Simulation summary

dissociation step Al(CH3)(a) → Al(a) + CH3(a) on nickel (111) | harmonic transition-state theory on RPBE//rev-vdW-DF2 | log₁₀ of the forward rate constant kf (s⁻¹) at 200 °C: -4.3 | log₁₀ of the forward rate constant kf (s⁻¹) at 300 °C: -1.5 | log₁₀ of the forward rate constant kf (s⁻¹) at 400 °C: 0.5 | log10(k_rev/s⁻¹) at 300 °C, per site at unit coverages: 9.1
Si2H6(ads) → 2 SiH3(ads) on Mo(110) with 8.9 preadsorbed Cl atoms per nm², 1.12 nm² cell | harmonic transition-state theory on r2SCAN+rVV10//rev-vdW-DF2 (remark: the same calculation in rev-vdW-DF2 missed its lab check on clean surfaces' barriers; an adsorbed state may be short-lived; the layer rearranges into a higher form than its reference, and a lower one may exist; only an estimate, as no saddle converged) | log₁₀ of the forward rate constant kf (s⁻¹) at 200 °C: -2.0 | log₁₀ of the forward rate constant kf (s⁻¹) at 300 °C: 0.1 | log₁₀ of the forward rate constant kf (s⁻¹) at 400 °C: 1.6
CH3CC* dissociation to CH2CC* + H* at the (0001) surface of ruthenium | harmonic transition-state theory on optB88-vdW//rev-vdW-DF2 (remark: the same calculation in rev-vdW-DF2 missed its lab check on barriers) | log₁₀ of the forward rate constant kf (s⁻¹) at 200 °C: 5.5 | log₁₀ of the forward rate constant kf (s⁻¹) at 300 °C: 6.8 | log₁₀ of the forward rate constant kf (s⁻¹) at 400 °C: 7.7 | log10(k_rev/s⁻¹) at 300 °C, per site at unit coverages: 7.7
bond scission in CH2N* yielding HCN* + H* on Si-terminated TiSi(210) (axes chosen so that b < c < a) | harmonic transition-state theory on rev-vdW-DF2 (remark: this method missed its lab check on barriers) | log₁₀ of the forward rate constant kf (s⁻¹) at 200 °C: 0.5 | log₁₀ of the forward rate constant kf (s⁻¹) at 300 °C: 2.7 | log₁₀ of the forward rate constant kf (s⁻¹) at 400 °C: 4.2 | log10(k_rev/s⁻¹) at 300 °C, per site at unit coverages: 6.2
the reaction COH* → OH* + C* on Si-terminated NiSi2(111) | harmonic transition-state theory on RPBE//rev-vdW-DF2 | log₁₀ of the forward rate constant kf (s⁻¹) at 200 °C: 5.2 | log₁₀ of the forward rate constant kf (s⁻¹) at 300 °C: 6.6 | log₁₀ of the forward rate constant kf (s⁻¹) at 400 °C: 7.5 | log10(k_rev/s⁻¹) at 300 °C, per site at unit coverages: -2.0
surface reaction Al(CH3)ClF_ads → Al(CH3)Cl_ads + F_ads on RhAl(110), Al/Rh termination | harmonic transition-state theory on RPBE//rev-vdW-DF2 | log₁₀ of the forward rate constant kf (s⁻¹) at 200 °C: 6.7 | log₁₀ of the forward rate constant kf (s⁻¹) at 300 °C: 7.9 | log₁₀ of the forward rate constant kf (s⁻¹) at 400 °C: 8.7 | log10(k_rev/s⁻¹) at 300 °C, per site at unit coverages: 11.3 | log₁₀ of the surface reaction probability per collision from the gas phase at 300 °C: -1.7
reaction Ti(cyclo[CCHCHCHCH])(N(CH3)2)3* → Ti(N(CH3)2)3* + cyclo[CCHCHCHCH]* on Al-terminated γ-TiAl(110) | harmonic transition-state theory on RPBE//rev-vdW-DF2 (remark: may include the slab's own magnetism; a lower path, on which other bonds change too, may exist; the barrier may be too low, as DFT didn't follow the whole path) | log₁₀ of the forward rate constant kf (s⁻¹) at 200 °C: 4.8 | log₁₀ of the forward rate constant kf (s⁻¹) at 300 °C: 6.0 | log₁₀ of the forward rate constant kf (s⁻¹) at 400 °C: 6.9 | log10(k_rev/s⁻¹) at 300 °C, per site at unit coverages: 3.6
the reaction SiFN(CH3)2* → SiN(CH3)2* + F* on Co/Si-terminated CoSi(100) | harmonic transition-state theory on RPBE//rev-vdW-DF2 | log₁₀ of the forward rate constant kf (s⁻¹) at 200 °C: 4.9 | log₁₀ of the forward rate constant kf (s⁻¹) at 300 °C: 6.3 | log₁₀ of the forward rate constant kf (s⁻¹) at 400 °C: 7.3 | log10(k_rev/s⁻¹) at 300 °C, per site at unit coverages: 10.7
the reaction Al(CH2CHCH2)(CH3)2* → Al(CH2CHCH2)(CH3)* + CH3* on Al/Co-terminated CoAl(110) | harmonic transition-state theory on optB88-vdW//rev-vdW-DF2 (remark: the same calculation in rev-vdW-DF2 missed its lab check on barriers; a bond is so stretched that an adsorbate may be little more than its pieces; the path may not begin at the reactant's pose) | log₁₀ of the forward rate constant kf (s⁻¹) at 200 °C: 7.4 | log₁₀ of the forward rate constant kf (s⁻¹) at 300 °C: 8.2 | log₁₀ of the forward rate constant kf (s⁻¹) at 400 °C: 8.7
CH2C(O)CHN(CH2)CH2O* dissociation to CH2N(CH2)CHC(CH2)O* + O* at the (111) surface of copper | harmonic transition-state theory on r2SCAN+rVV10//rev-vdW-DF2 (remark: the same calculation in rev-vdW-DF2 missed its lab check on barriers) | log₁₀ of the forward rate constant kf (s⁻¹) at 200 °C: 5.8 | log₁₀ of the forward rate constant kf (s⁻¹) at 300 °C: 7.0 | log₁₀ of the forward rate constant kf (s⁻¹) at 400 °C: 7.8 | log10(k_rev/s⁻¹) at 300 °C, per site at unit coverages: 10.3
CH3C(CH2)N* → CH3CCH2* + N* on the Al-terminated θ-CuAl2(001) surface | harmonic transition-state theory on rev-vdW-DF2 (remark: this method missed its lab check on barriers) | log₁₀ of the forward rate constant kf (s⁻¹) at 200 °C: 1.6 | log₁₀ of the forward rate constant kf (s⁻¹) at 300 °C: 3.5 | log₁₀ of the forward rate constant kf (s⁻¹) at 400 °C: 4.9 | log10(k_rev/s⁻¹) at 300 °C, per site at unit coverages: -0.6
reaction ScCp3* → ScCp2* + (Cp)* on Al/Sc-terminated Al3Sc(111) | harmonic transition-state theory on optB88-vdW//rev-vdW-DF2 (remark: the same calculation in rev-vdW-DF2 missed its lab check on barriers; no saddle, as the path falls straight to the products) | log₁₀ of the forward rate constant kf (s⁻¹) at 200 °C: 11.7 | log₁₀ of the forward rate constant kf (s⁻¹) at 300 °C: 11.8 | log₁₀ of the forward rate constant kf (s⁻¹) at 400 °C: 11.9 | log10(k_rev/s⁻¹) at 300 °C, per site at unit coverages: 4.6 | log₁₀ of the surface reaction probability per collision from the gas phase at 300 °C: 0.0
dissociation step Mo(NH2)(HF)F2(ad) → Mo(NH2)F2(ad) + HF(ad) on β-Mo2N(001) with mixed Mo/N termination | harmonic transition-state theory on optB88-vdW//rev-vdW-DF2 (remark: the same calculation in rev-vdW-DF2 missed its lab check on barriers) | log₁₀ of the forward rate constant kf (s⁻¹) at 200 °C: 11.0 | log₁₀ of the forward rate constant kf (s⁻¹) at 300 °C: 11.3 | log₁₀ of the forward rate constant kf (s⁻¹) at 400 °C: 11.5 | log10(k_rev/s⁻¹) at 300 °C, per site at unit coverages: 10.1
reaction Ti(CH3CH(CH3)O)2* → Ti(CH3CH(CH3)O)(CH3C(CH3)O)* + H* on Si-terminated C49-TiSi2(021) (axes a < c < b) | harmonic transition-state theory on r2SCAN+rVV10//rev-vdW-DF2 (remark: the same calculation in rev-vdW-DF2 missed its lab check on barriers; the surface itself rearranges; the barrier may be too low, as DFT didn't follow the whole path; the saddle is mainly another motion than the bond's breaking) | log₁₀ of the forward rate constant kf (s⁻¹) at 200 °C: 0.8 | log₁₀ of the forward rate constant kf (s⁻¹) at 300 °C: 2.8 | log₁₀ of the forward rate constant kf (s⁻¹) at 400 °C: 4.2 | log10(k_rev/s⁻¹) at 300 °C, per site at unit coverages: -2.4
SiH3* → SiH2* + H* on the Ni/Si-terminated NiSi(010) surface (lattice parameters b < a < c) | harmonic transition-state theory on r2SCAN+rVV10//rev-vdW-DF2 (remark: the same calculation in rev-vdW-DF2 missed its lab check on barriers; a pose with a barely broken bond is lower) | log₁₀ of the forward rate constant kf (s⁻¹) at 200 °C: 9.1 | log₁₀ of the forward rate constant kf (s⁻¹) at 300 °C: 9.7 | log₁₀ of the forward rate constant kf (s⁻¹) at 400 °C: 10.1
SiF2CH3* → CH3* + SiF2* on Si-terminated CoSi2(111) | harmonic transition-state theory on rev-vdW-DF2 (remark: this method missed its lab check on barriers) | log₁₀ of the forward rate constant kf (s⁻¹) at 200 °C: 4.2 | log₁₀ of the forward rate constant kf (s⁻¹) at 300 °C: 5.5 | log₁₀ of the forward rate constant kf (s⁻¹) at 400 °C: 6.5 | log10(k_rev/s⁻¹) at 300 °C, per site at unit coverages: 7.5
formation of 2 phosphorus adatoms from adsorbed P2 on silicon-terminated tetragonal MoSi2(112) | harmonic transition-state theory on optB88-vdW//rev-vdW-DF2 (remark: the same calculation in rev-vdW-DF2 missed its lab check on barriers; the surface itself rearranges) | log₁₀ of the forward rate constant kf (s⁻¹) at 200 °C: 8.6 | log₁₀ of the forward rate constant kf (s⁻¹) at 300 °C: 9.4 | log₁₀ of the forward rate constant kf (s⁻¹) at 400 °C: 9.9 | log10(k_rev/s⁻¹) at 300 °C, per site at unit coverages: 7.2
reaction Al(acac)(CH3)2* → Al(acac)(CH3)* + CH3* on Rh(111), acac: acetylacetonate | harmonic transition-state theory on optB88-vdW//rev-vdW-DF2 (remark: the same calculation in rev-vdW-DF2 missed its lab check on barriers; a bond is so stretched that an adsorbate may be little more than its pieces) | log₁₀ of the forward rate constant kf (s⁻¹) at 200 °C: 12.6 | log₁₀ of the forward rate constant kf (s⁻¹) at 300 °C: 12.6 | log₁₀ of the forward rate constant kf (s⁻¹) at 400 °C: 12.7
BHBr* dissociation to BH* + Br* at the (110) surface of tungsten | harmonic transition-state theory on RPBE//rev-vdW-DF2 | log₁₀ of the forward rate constant kf (s⁻¹) at 200 °C: 9.3 | log₁₀ of the forward rate constant kf (s⁻¹) at 300 °C: 9.9 | log₁₀ of the forward rate constant kf (s⁻¹) at 400 °C: 10.3 | log10(k_rev/s⁻¹) at 300 °C, per site at unit coverages: 2.9
Ti(NH2)Br(ads) → TiBr(ads) + NH2(ads) on mixed-terminated (N/Ti) TiN(100) | harmonic transition-state theory on rev-vdW-DF2 (remark: this method missed its lab check on barriers) | log₁₀ of the forward rate constant kf (s⁻¹) at 200 °C: -7.5 | log₁₀ of the forward rate constant kf (s⁻¹) at 300 °C: -3.9 | log₁₀ of the forward rate constant kf (s⁻¹) at 400 °C: -1.4 | log10(k_rev/s⁻¹) at 300 °C, per site at unit coverages: 12.0
cyclo[CH(SiCl2)CHCHCHCH](a) → cyclo[CH(SiCl)CHCHCHCH](a) + Cl(a) step on a TaSi2(10-12) slab with Si termination | harmonic transition-state theory on RPBE//rev-vdW-DF2 | log₁₀ of the forward rate constant kf (s⁻¹) at 200 °C: 8.8 | log₁₀ of the forward rate constant kf (s⁻¹) at 300 °C: 9.5 | log₁₀ of the forward rate constant kf (s⁻¹) at 400 °C: 10.1 | log10(k_rev/s⁻¹) at 300 °C, per site at unit coverages: 7.1
CH3CCH* → CH3CC* + H* on the Si-terminated NbSi2(10-12) surface | harmonic transition-state theory on optB88-vdW//rev-vdW-DF2 (remark: the same calculation in rev-vdW-DF2 missed its lab check on barriers) | log₁₀ of the forward rate constant kf (s⁻¹) at 200 °C: 1.2 | log₁₀ of the forward rate constant kf (s⁻¹) at 300 °C: 3.3 | log₁₀ of the forward rate constant kf (s⁻¹) at 400 °C: 4.7 | log10(k_rev/s⁻¹) at 300 °C, per site at unit coverages: 1.5 | log₁₀ of the surface reaction probability per collision from the gas phase at 300 °C: 0.0
the reaction SiN* → N* + Si* on Si-terminated Mo3Si(110) | harmonic transition-state theory on optB88-vdW//rev-vdW-DF2 (remark: the same calculation in rev-vdW-DF2 missed its lab check on barriers) | log₁₀ of the forward rate constant kf (s⁻¹) at 200 °C: 4.1 | log₁₀ of the forward rate constant kf (s⁻¹) at 300 °C: 5.6 | log₁₀ of the forward rate constant kf (s⁻¹) at 400 °C: 6.7 | log10(k_rev/s⁻¹) at 300 °C, per site at unit coverages: 9.0
hydrogen transfer from adsorbed CHCCH to the N-terminated ε-TaN(10-11) surface to form adsorbed CHCC | harmonic transition-state theory on RPBE//rev-vdW-DF2 | log₁₀ of the forward rate constant kf (s⁻¹) at 200 °C: 6.1 | log₁₀ of the forward rate constant kf (s⁻¹) at 300 °C: 7.5 | log₁₀ of the forward rate constant kf (s⁻¹) at 400 °C: 8.5 | log10(k_rev/s⁻¹) at 300 °C, per site at unit coverages: 3.9